Calculated properties

Crystal & Symmetry & System & Theory & Remark & Result & observed \\
\hline
RhCo$_{2}$Ni & Pmm2, No. 25 & - & MACE-MPA-0 (machine-learned potential) & - & shear modulus (Hill average) 99.78 GPa; Young's modulus (Hill average) 259.9 GPa; Poisson's ratio (Hill average) 0.302; longitudinal speed of sound in a polycrystal 6.013 km/s; transverse speed of sound in a polycrystal 3.201 km/s; elastic Debye temperature 466.2 K & - \\
Ag4Pt4Bi & I4/mmm & - & r2SCAN & - & volume 17.2 Å³/atom & - \\
Ga$_{4}$Al$_{2}$P$_{3}$As$_{3}$ & Pm, No. 6 & +1.2% uniaxial strain parallel to [100] & r2SCAN & - & mean electron effective mass 0.21 m_e & - \\
Ti3Sn & Pm-3m & on the lattice of Sc3Sn & r2SCAN & - & bulk modulus 27 GPa & - \\
Fe$_{5}$Pt$_{2}$PdNi$_{2}$ & P4/mmm, No. 123 & - & r2SCAN & doubtful: it includes the strain energy of another functional's geometry & formation energy -0.16 eV/atom & - \\
NaInAs & C2/m, No. 12 & - & PBEsol & - & volume 24.7 Å³/atom & - \\
Fe$_{3}$B (triiron boride) & I-42m, No. 121 & +3% equibiaxial strain in (001) & r2SCAN & - & net magnetic moment 1.74 μB/atom & - \\
ZnSc$_{2}$O & R-3m, No. 166 & cell parameters taken from MgSc$_{2}$O & r2SCAN & - & bulk modulus 54 GPa & - \\
OF$_{2}$ (oxygen difluoride) & P4$_{2}$/mnm, No. 136 & - & TPSS & - & calculated band gap 1.17 eV & - \\
TiO2(B) & C2/m & +0.5% uniaxial strain along [100] & PBEsol & - & mean electron effective mass 2.01 m_e & unstrained TiO2 (anatase, I41/amd): electron mass = 1 m_e (smallest effective mass, slightly oxygen-deficient) \\
ordered Zn$_{0.75}$Cd$_{0.25}$S$_{0.5}$Se$_{0.5}$ & R-3m, No. 166 & - & r2SCAN & - & density 5.954 g/cm³; mean distance to the nearest neighbour 2.613 Å; lattice constant a 3.732 Å; lattice constant c 36.81 Å; mean distance from the Zn site to its 6 nearest neighbours 2.622 Å & - \\
Zn4S3Te & Pm & - & r2SCAN & - & bulk modulus 68 GPa & - \\